Calculated properties

## Co5Pd (space group P4/mmm)
GGA-PBEsol results
elastic constant C13: 196.9 GPa
elastic constant C33: 292.8 GPa
elastic constant C44: 150.3 GPa
maximum local spin moment: 1.699 Bohr magnetons
Poisson's ratio ν_H in the Hill approximation: 0.306
isotropic aggregate V_P: 6.058 km/s

## Mn4CuAl5 (space group P4/mmm)
r²SCAN results
elastic constant C13: 86.83 GPa
elastic constant C33: 124.4 GPa
elastic constant C44: 120.2 GPa
maximum local spin moment: 2.945 Bohr magnetons
Poisson's ratio ν_H in the Hill approximation: 0.210
isotropic aggregate V_P: 6.495 km/s

## Cr5Ir (space group P4/mmm)
GGA-PBEsol results
elastic constant C13: 206.1 GPa
elastic constant C33: 420.6 GPa
elastic constant C44: 129.5 GPa
maximum local spin moment: 0.263 Bohr magnetons
Poisson's ratio ν_H in the Hill approximation: 0.296
isotropic aggregate V_P: 6.488 km/s

## Fe6SiGe2 (space group P-62m)
GGA-PBEsol results
elastic constant C13: 172.4 GPa
elastic constant C33: 192.8 GPa
elastic constant C44: 98.12 GPa
maximum local spin moment: 2.284 Bohr magnetons
Poisson's ratio ν_H in the Hill approximation: 0.347
isotropic aggregate V_P: 5.947 km/s

## Cs2NiBrCl5 (space group I4mm)
GGA-PBEsol results
elastic constant C13: 8.39 GPa
elastic constant C33: 16.29 GPa
elastic constant C44: 7.25 GPa
median ħω of optical transitions: 3.651 eV
Poisson's ratio ν_H in the Hill approximation: 0.271

## MgTl2ZnF6 (space group P4/mmm)
GGA-PBEsol results
elastic constant C13: 58.98 GPa
elastic constant C33: 122.4 GPa
elastic constant C44: 37.65 GPa
Poisson's ratio ν_H in the Hill approximation: 0.311

## Ca3SeC3 (space group P-6m2)
GGA-PBEsol results
elastic constant C13: 21.39 GPa
elastic constant C33: 131.7 GPa
elastic constant C44: 27.35 GPa
Poisson's ratio ν_H in the Hill approximation: 0.290
isotropic aggregate V_P: 5.888 km/s
transverse wave speed c_T in a polycrystalline solid: 3.202 km/s

## Y2Co2Ga (space group P4/mbm)
r²SCAN results
remark: doubtful: it relaxed to a cell whose proportions differ from the given one's by over 8%
elastic constant C13: 72.00 GPa
elastic constant C33: 100.2 GPa
elastic constant C44: 54.55 GPa
frequency of the highest optical mode at Γ in the computed cell: 241.5 cm^-1
maximum local spin moment: 1.463 Bohr magnetons
Poisson's ratio ν_H in the Hill approximation: 0.324